Simulation summary

Within ωB97X-D3(BJ), the gas-phase Sc(C2H5)2Br···Zn(C2H5)2 adduct formed prior to ligand exchange to Sc(C2H5)3 and Zn(C2H5)Br (2S+1 = 1) is found to have a Mayer bond order for the additional inter-reactant C-Zn bond of 0.48 and a Hirshfeld charge of the first reactant fragment of -0.08 e.